| formula | system | theory | remark | result |
|---|---|---|---|---|
| RuO2* → RuO* + O* on Ru(10-11) | - | r2SCAN+rVV10//rev-vdW-DF2 | the same calculation in rev-vdW-DF2 missed its lab check | activation barrier from the adsorbed reactant 0.82 eV; energy of the transition state relative to the gas-phase reactant -5.98 eV |
| *NH3 → *NH2 + *H on Mo(110) predosed with bromine to 3.6 atoms nm⁻² | supercell area of 1.12 nm² | r2SCAN+rVV10//rev-vdW-DF2 | the same calculation in rev-vdW-DF2 missed its lab check on clean surfaces' barriers | activation barrier from the adsorbed reactant 0.75 eV; reverse activation barrier from the separately adsorbed products 1.61 eV; energy of the transition state less that on the clean surface, both relative to the gas 0.00 eV |